Simulation summary

Q: What does rev-vdW-DF2 give for the MoO2(CH3)Cl + H → MoO2Cl + CH4 reaction with all species adsorbed on Mo(111) (remark: this method missed its lab check)?
A: The activation energy Ea (reference: reactants adsorbed separately) is 0.89 eV.

Q: What does r²SCAN+rVV10//rev-vdW-DF2 give for the reaction CH2C(O)CHC(CH)O* + O* → CH2C(O)CHC(C)O* + OH* on Ru(0001) (remark: the same calculation in rev-vdW-DF2 missed its lab check)?
A: The activation energy Ea (reference: reactants adsorbed separately) is 1.59 eV.

Task: estimate the r²SCAN+rVV10//rev-vdW-DF2 result for the reaction Rh(acac)2* + O* → Rh(acac)* + CH3C(O)2CHC(CH3)O* on Rh(211) (acac: acetylacetonate) (remark: the same calculation in rev-vdW-DF2 missed its lab check; DFT didn't follow the whole path; the slab's lower magnetic state isn't used; further bonds break past the saddle).
Answer: activation energy Ea (reference: reactants adsorbed separately) 1.96 eV

Task: estimate the optB88-vdW//rev-vdW-DF2 result for the reaction of adsorbed CH with adsorbed O to form adsorbed OH and adsorbed C on Ir(111) (remark: the same calculation in rev-vdW-DF2 missed its lab check).
Answer: activation energy Ea (reference: reactants adsorbed separately) 1.97 eV